Computed values

According to PET-OMat-S (machine-learned potential), In5Sb2PS3 (Pmm2) has a bulk modulus of 27 GPa.

At the PET-OMat-S (machine-learned potential) level, HfTiIrAl8 (I4/mmm) shows a bulk modulus of 117 GPa.

At the PBEsol level, ordered In0.8Ga0.2P0.8As0.2 (Imm2) shows a bulk modulus of 67 GPa.

At the PET-OMat-S (machine-learned potential) level, Mn8CoNi3Al4 (P-43m) shows a bulk modulus of 121 GPa.

According to PET-MAD-S 1.6 (machine-learned potential), ordered Zn0.5Cd1.5GePbAs4 (C2) has a bulk modulus of 57 GPa.

At the PBEsol level, Ca3Cd4 (Immm) shows a bulk modulus of 34 GPa.

According to PBEsol, CoNiCu4 (P3m1) has a bulk modulus of 188 GPa.

At the MACE-MPA-0+D3(BJ) (machine-learned potential) level, CaMgP2Te5Se (P1) shows a bulk modulus of 23 GPa.